DFT results

## orthorhombic Ni3Cu2Ga(100) slab (Cmmm, #65), 11.0-Å-thick slab
DFT (r2SCAN) results
near-Fermi-level density of states (DOS, window half-width ≈ 0.2 eV): 0.571 states/eV per atom

## AgCu7, (100)-oriented film, thickness of about 7 Å, with substitution of the outermost Ag by Rh
hybrid DFT (HSE06) results
near-Fermi-level density of states (DOS, window half-width ≈ 0.2 eV): 0.237 states/eV per atom

## CaAuZn2 (Cmcm), (001) surface, 10.2 Å film
HSEsol results
remark: doubtful
near-Fermi-level density of states (DOS, window half-width ≈ 0.2 eV): 0.371 states/eV per atom

## tetragonal BaScP(101) slab (P4/nmm, #129), 7.8-Å-thick slab
DFT (LDA) results
near-Fermi-level density of states (DOS, window half-width ≈ 0.2 eV): 1.186 states/eV per atom

## rhombohedral Zr6AlO(11-20) slab (R-3, #148), 4.2-Å-thick slab
HISS results
near-Fermi-level density of states (DOS, window half-width ≈ 0.2 eV): 0.770 states/eV per atom

## orthorhombic NbPtSi(001) slab (Pnma, #62), 3.7-Å-thick slab
DFT (r2SCAN) results
near-Fermi-level density of states (DOS, window half-width ≈ 0.2 eV): 0.668 states/eV per atom

## orthorhombic Pd3Ag4(100) slab (Immm, #71), 7.0-Å-thick slab
hybrid DFT (HSE06) results
near-Fermi-level density of states (DOS, window half-width ≈ 0.2 eV): 0.283 states/eV per atom

## tetragonal InBi3Te4(100) slab (I4/mmm, #139), 6.4-Å-thick slab
DFT (r2SCAN) results
remark: doubtful
near-Fermi-level density of states (DOS, window half-width ≈ 0.2 eV): 0.713 states/eV per atom

## MoAs2 (C2/m)
DFT (r2SCAN) results
near-Fermi-level density of states (DOS, window half-width ≈ 0.2 eV): 0.326 states/eV per atom

## ScAlGe, (100)-oriented film, film thickness ~8 Å, plane indexed on the ordered lattice, Ga replacing the outermost Al atoms
SCAN+rVV10 results
near-Fermi-level density of states (DOS, window half-width ≈ 0.2 eV): 0.456 states/eV per atom

## orthorhombic TiIn(110) slab (Pmma, #51), 10.2-Å-thick slab
HSEsol results
near-Fermi-level density of states (DOS, window half-width ≈ 0.2 eV): 0.588 states/eV per atom

## tetragonal YCo4Sn2Ge4(001) slab (I-42m, #121), 12.5-Å-thick slab
hybrid DFT (HSE06) results
near-Fermi-level density of states (DOS, window half-width ≈ 0.2 eV): 0.389 states/eV per atom

## CrB-type manganese monoboride(100) slab, 7.3-Å-thick slab
SOGGA results
near-Fermi-level density of states (DOS, window half-width ≈ 0.2 eV): 0.779 states/eV per atom
near-E_F spin polarization: -22.06 %
maximum local spin moment: 3.103 μB

## monoclinic Rh3NiB2(100) slab (C2/m, #12), 16.4-Å-thick slab
r2SCAN+rVV10 results
near-Fermi-level density of states (DOS, window half-width ≈ 0.2 eV): 0.720 states/eV per atom

## rhombohedral Ir2PdSn4(10-11) slab (R-3m, #166), 7.2-Å-thick slab
r2SCAN+D3(BJ)-ATM results
near-Fermi-level density of states (DOS, window half-width ≈ 0.2 eV): 0.491 states/eV per atom

## YNbN2 (Pnma), (010) surface, 6.5 Å film
DFT (LDA) results
near-Fermi-level density of states (DOS, window half-width ≈ 0.2 eV): 0.490 states/eV per atom

## trigonal BaSc2S3(11-20) slab (P-3m1, #164), 7.6-Å-thick slab
r2SCAN+SOC results
near-Fermi-level density of states (DOS, window half-width ≈ 0.2 eV): 0.551 states/eV per atom

## LaAuGaAl2 (Imm2), (100) surface, 8.6 Å film
DFT-PBEsol results
near-Fermi-level density of states (DOS, window half-width ≈ 0.2 eV): 0.611 states/eV per atom

## tetragonal Hf4NbZn5 (P4/mmm, #123)
optB88-vdW results
remark: doubtful
near-Fermi-level density of states (DOS, window half-width ≈ 0.2 eV): 0.534 states/eV per atom

## orthorhombic TiSbTe (Immm, #71)
hybrid DFT (HSE06) results
near-Fermi-level density of states (DOS, window half-width ≈ 0.2 eV): 0.143 states/eV per atom

## rhombohedral In2CoNiSb2(11-20) slab (R3m, #160), 8.7-Å-thick slab
vdW-DF-C09 results
near-Fermi-level density of states (DOS, window half-width ≈ 0.2 eV): 0.656 states/eV per atom

## monoclinic Sr3Au2Ga4 (C2/m, #12)
SCAN+rVV10 results
near-Fermi-level density of states (DOS, window half-width ≈ 0.2 eV): 0.480 states/eV per atom

## tetragonal Ir5Co4 (I4/mmm, #139)
DFT-PBEsol results
remark: not the ground state
near-Fermi-level density of states (DOS, window half-width ≈ 0.2 eV): 1.442 states/eV per atom
near-E_F spin polarization: 4.15 %
maximum local spin moment: 1.288 μB

## orthorhombic ZrNiGe(100) slab (Pnma, #62), 6.5-Å-thick slab
DFT (LDA) results
near-Fermi-level density of states (DOS, window half-width ≈ 0.2 eV): 0.742 states/eV per atom